DFT results

Compound & Symmetry & System & Theory & Remark & Result \\
\hline
CuFeSe2 & P4/nmm & Co substituting for Cu, 25% Co & LDA & - & density of states within about 0.4 eV of the Fermi energy 0.890 states/eV per atom; spin polarization near the Fermi level -14.60 %; net spin magnetisation per cell 2.715 μB; largest local spin magnetic moment μ$_{spin}$ 1.570 μB \\
H4 Li4 O10 S1 Se1 & P1, no. 1 & - & MACE-MPA-0 (machine-learned potential) & - & Hill shear modulus 17.76 GPa; E$_{VRH}$ 45.00 GPa; highest Γ-point phonon frequency of the simulation cell 3538 1/cm; energy of mixing ΔE$_{mix}$ (reference states: Li$_{2}$H$_{2}$SeO$_{5}$ and Li$_{2}$H$_{2}$SO$_{5}$, both in space group P21) 0.552 meV/atom; ν$_{VRH}$ 0.266; longitudinal wave velocity of the polycrystalline aggregate 5.065 km s⁻¹ \\
strontium gallium aluminum arsenide (SrGaAl$_{2}$As) & P3m1, no. 156 & (11-20)-oriented surface, 6.4-Å-thick slab & PBEsol & - & density of states within about 0.2 eV of the Fermi energy 0.454 states/eV per atom \\
O4 Sb1 Ta1 & Pc, no. 7 & - & PBEsol & doubtful & unit cell dimension c 5.466 Å; average distance between Sb and its 3 nearest neighbours 2.096 Å \\
Ca2PdCd & - & (010) film, about 8 Å thick (on the ordered crystal's own axes) & PBEsol & - & workfunction 2.78 eV \\
MoS2 & - & neutral Mo vacancy in a sheet, under +1.2% of biaxial strain in its plane, 36-atom cell & PBEsol & - & z$_{max}$ − z$_{min}$ of the atomic positions 3.132 Å; mean outward displacement of first-shell atoms from the defect site 0.074 Å; maximum displacement of a host atom from its unrelaxed position 0.083 Å \\
Rb2SnClI5 & I4mm & - & PBE & - & highest Γ-point phonon frequency of the simulation cell 243.4 1/cm \\
chalcopyrite copper indium telluride & - & (110)-oriented surface, 8.7-Å-thick slab & PBEsol & - & valence band maximum below the vacuum level 4.73 eV \\